Simulation summary

Within r²SCAN+rVV10, C₈H₁₀K₄O₁₃ (C2) is found to have a mean Bader basin volume (K) of 20.0 Å³, a mean Bader basin volume (H) of 3.4 Å³, a mean Bader basin volume (C) of 5.3 Å³ and a mean Bader basin volume (O) of 16.9 Å³. Within r2SCAN meta-GGA, MnPt₄Cu₃ (I4/mmm) is found to have a mean Bader basin volume (Mn) of 9.6 Å³, a mean Bader basin volume (Pt) of 17.4 Å³ and a mean Bader basin volume (Cu) of 10.3 Å³. Within r²SCAN+rVV10, Sr₄Bi₂O (P2₁/m) is found to have a mean Bader basin volume (Sr) of 22.8 Å³, a mean Bader basin volume (Bi) of 64.1 Å³ and a mean Bader basin volume (O) of 17.7 Å³. CmTiO3 (Pnma) was studied in r²SCAN+U, where its mean Bader basin volume (Cm) equals 16.4 Å³, its mean Bader basin volume (Ti) equals 7.8 Å³ and its mean Bader basin volume (O) equals 12.2 Å³.